The (010) surface of Ti3GaN (Cmcm) (ending in half a plane of Ga over 2 Ti) was studied in DFT (r2SCAN), where its work function Φ equals 4.98 eV.